Within r2SCAN on r2SCAN+rVV10 geometries, one Ar atom in amorphous SiO2 with one OH group to six Si (modelled as Si36O75H6) (at one cell's lowest site, centred 3.19 Å from the nearest atom of the undisturbed glass, closest contact Ar to O 3.23 Å) (remark: not checked against measurements; the glass is a bond-switching model) is found to have an energy of solution from the gas phase (negative if energetically favourable) of -0.04 eV.

One Xe atom in amorphous SiOCN containing 11 atomic percent hydrogen (modeled as Si40O40N18C10H14) (at the minimum-energy site of one simulation cell, centre 2.84 Å from the closest atom of the guest-free glass, closest contact Xe···H = 2.87 Å) was studied in PBE0-D3(BJ) on r2SCAN+rVV10 geometries (remark: not checked against measurements; the glass is a bond-switching model), where its energy of solution from the gas phase (negative if energetically favourable) equals -0.43 eV.